Au$_2$Pt$_4$Se$_3$S$_3$ in P3m1 by PBEsol → volume per atom 18 A^3/atom